Calculated properties

When the gas-phase DEA pathway of FeBr(CO)2 with FeBr(CO)⁻ as the ionic fragment and CO as the neutral fragment is calculated with ωB97M-V//ωB97X-D3(BJ) (remark: not checked against measurements; a ground state's spin is unsure; spin-contaminated), the thermochemical threshold at 0 K is -0.69 eV.
We ran ωB97X-D3(BJ) on the gas-phase protonolysis TS for Al(C2H5)3 + HCl → Al(C2H5)2Cl + C2H6 (singlet path) and found that its magnitude of ν_imag is 512 1/cm and its net charge of the first reactant fragment from Hirshfeld population analysis is -0.05 e.
When the gas-phase reaction [Ga(OiPr)]2 → 2 Ga(OiPr) is calculated with ωB97M(2)//PBE0-D3(BJ) (remark: not checked against measurements), the dissociation enthalpy (T = 298 K) is 123.8 kJ mol⁻¹.
We ran r²SCAN+rVV10 on a shorted capacitor of polar (Pca21) ZrO2 (001) between RuAl(110) electrodes (8 cation planes thick, CsCl-type RuAl strained to fit the film, abrupt single-domain model, polarization counted from cubic fluorite) (remark: not checked against measurements) and found that its minimum principal strain of the electrode matched to the film (tensile positive) is 2.1 % and its max. principal electrode strain for lattice matching to the film (tensile > 0) is 3.9 %.
We ran RPBE//rev-vdW-DF2 on the reaction Ru(C6H6)(chd)* → Ru(cyclo[CCHCHCHCHCH])(chd)* + H* on Ru(0001) precovered with 7.5 O per nm² (1.59 nm² cell, chd: 1,3-cyclohexadiene) (remark: the barrier may be too high, as the path starts above the reactants' lowest state; any barrier to entering the layer is left out) and found that its TS energy vs. gas-phase reactant is 1.47 eV.
When the reaction Ru(chd)(CO)2* → Ru(chd)(CO)* + CO* on Al-terminated RuAl(100) (chd: 1,3-cyclohexadiene) is calculated with rev-vdW-DF2 (remark: this method puts whole depositions too far uphill), the reaction energy for separately adsorbed reactants and products is 0.47 eV.
When wurtzite AlN with 33.3% Gd on the cation sublattice (stress-free, one quasi-random Al32Gd16N48 cell) is calculated with HSE06 hybrid DFT (remark: not checked against measurements), the cell length a is 3.357 Å and the lattice parameter c is 5.233 Å.
We ran LAK ΔSCF on r²SCAN geometries on a Zn atom (with a share of the trapped electrons; neighbours O at 1.99, 2.00 and 2.00 Å; nearest metal In at 2.59 Å; 4.65 Å from the defect) at interstitial H (charge -1; as a hydroxyl; nearest metals Zn at 2.4 Å, Zn at 2.7 Å, In at 2.7 Å, In at 2.7 Å and In at 2.8 Å) in amorphous multicomponent oxide with In, Ga and Zn cations in a mole ratio of 1:3:6 (remark: not checked against measurements; a learned potential made the glass; metals trap two of the electrons, and in HSE06 such forms are almost never as stable as charge +1; includes a lasting rearrangement of the glass; without the cell's charged background, about 0.2 eV higher per unit of positive charge) and found that its zinc 2p core-level binding energy minus its mean value in the film without defects is 0.01 eV.
When BMe3 adsorbed on bare CoSi2(111), ending in a Si-Co-Si trilayer (coverage 0.91 per nm², intact) is calculated with r²SCAN+rVV10 (remark: not checked against measurements), the adsorption energy (negative if bound) is -0.39 eV.
We ran PBE0-D3(BJ)//ωB97X-D3(BJ) on the gas-phase ion-pair formation e⁻ + Ni(CO)2(PMe3) → Ni(CO)2⁻ + PMe3⁺ + e⁻ (remark: not checked against measurements; the double hybrid and the other functionals disagree) and found that its thermochemical threshold at 0 K is 8.51 eV.
We ran r²SCAN+rVV10//rev-vdW-DF2 on the reaction cyclo[CCHCHCHCH]* → CHCHCHCHC* on Si-terminated TiSi(210) (axes b < c < a) (remark: the same calculation in rev-vdW-DF2 missed its lab check; a much lower path may exist) and found that its intrinsic activation energy of the surface step, from the adsorbed reactant is 1.78 eV.
When an F atom (bonded to Si of the surface; one of 2 alike) of reacted ClF3 (split into ClF (with no bond to the surface) and 2 × F (on Si)) on Si(111), with one H on each top Si atom (coverage 0.87 per nm²) is calculated with r²SCAN on r²SCAN+rVV10 geometries (remark: other products may be lower), the ground-state q_Bader(F) is -0.86 e, the atoms-in-molecules (AIM) charge on F with the core vacancy present and its charge counted is -0.06 e, the adsorbate Bader electron gain in the core-hole state (overstates charge transfer) is 0.20 and the spread of initial-state F 1s binding-energy shifts over like sites (maximum minus minimum) is 0.13 eV.